* monoclinic gallium(III) sulfide (Cc, monoclinic): derived from a search for surface states (r²SCAN) surface-to-bulk band gap ratio (semilocal DFT) 98 %
* ilmenite-type magnesium metagermanate (R-3, rhombohedral): derived from a search for surface states (r²SCAN) surface-to-bulk band gap ratio (semilocal DFT) 95 %
* Lu4Sn3O12 (P-1): derived from a search for surface states (r²SCAN) (remark: may differ on a face or cut of like energy) surface-to-bulk band gap ratio (semilocal DFT) 88 %
* RaGa4O7 (P63/m): derived from a search for surface states (r²SCAN) (remark: may differ on a face or cut of like energy) surface-to-bulk band gap ratio (semilocal DFT) 86 %
* Ga1 In1 Te3 (Cc, monoclinic): derived from a search for surface states (r²SCAN) surface-to-bulk band gap ratio (semilocal DFT) 80 %
* indium phosphate (Pmn21, orthorhombic): derived from a search for surface states (r²SCAN) surface-to-bulk band gap ratio (semilocal DFT) 86 %
* Ag1 Al1 Be2 Te4 (Pmn21, orthorhombic): derived from a search for surface states (r²SCAN+rVV10) surface-to-bulk band gap ratio (semilocal DFT) 100 %
* Ga2 O7 Si2 (C2/c, monoclinic): derived from a search for surface states (r²SCAN) (remark: may differ on a face or cut of like energy) surface-to-bulk band gap ratio (semilocal DFT) 87 %
* cristobalite-type boron arsenate (I-4, tetragonal): derived from a search for surface states (r²SCAN) surface-to-bulk band gap ratio (semilocal DFT) 76 %
* In1 Mg4 P1 Te4 (Imm2, orthorhombic): derived from a search for surface states (r²SCAN) surface-to-bulk band gap ratio (semilocal DFT) 100 %
* Be1 Cd1 Te2 (Cc, monoclinic): derived from a search for surface states (r²SCAN+rVV10) (remark: may differ on a face or cut of like energy) surface-to-bulk band gap ratio (semilocal DFT) 100 %
* As4 Cd1 Si2 Zn1 (I-4, tetragonal): derived from a search for surface states (r²SCAN) (remark: may differ on a face or cut of like energy) surface-to-bulk band gap ratio (semilocal DFT) 60 %
* Al6 Be8 Ge2 Mg3 N16 (P-3m1, trigonal): derived from a search for surface states (r²SCAN) surface-to-bulk band gap ratio (semilocal DFT) 100 %
* cubic zinc peroxide: derived from a search for surface states (r²SCAN) surface-to-bulk band gap ratio (semilocal DFT) 86 %
* Ba1 Ga4 O7 (P312, trigonal): derived from a search for surface states (r²SCAN) surface-to-bulk band gap ratio (semilocal DFT) 90 %
* strontium carbide (C2/m, monoclinic): derived from a search for surface states (r²SCAN) surface-to-bulk band gap ratio (semilocal DFT) 91 %
* Al1 C1 N1 Si1 (Pmn21, orthorhombic): derived from a search for surface states (r²SCAN) (remark: may differ on a face or cut of like energy) surface-to-bulk band gap ratio (semilocal DFT) 100 %
* Ga2 Ge2 O7 (P21/c, monoclinic): derived from a search for surface states (r²SCAN) surface-to-bulk band gap ratio (semilocal DFT) 96 %
* gallium phosphate (P2/c, monoclinic): derived from a search for surface states (r²SCAN) surface-to-bulk band gap ratio (semilocal DFT) 92 %
* Ge3 Nd2 O9 (P-1, triclinic): derived from a search for surface states (r²SCAN) (remark: may differ on a face or cut of like energy; 4f levels left out) surface-to-bulk band gap ratio (semilocal DFT) 89 %
* RaAgAuGeS4 (P21): derived from a search for surface states (r²SCAN) surface-to-bulk band gap ratio (semilocal DFT) 100 %
* Ga1 H4 In1 P4 Zn1 (P-421m, tetragonal): derived from a search for surface states (r²SCAN) surface-to-bulk band gap ratio (semilocal DFT) 100 %
* Al1 Cu1 S1 Te1 (I212121, orthorhombic): derived from a search for surface states (r²SCAN) surface-to-bulk band gap ratio (semilocal DFT) 100 %
* yttrium oxyorthogermanate (C2/c, monoclinic): derived from a search for surface states (r²SCAN) (remark: may differ on a face or cut of like energy) surface-to-bulk band gap ratio (semilocal DFT) 91 %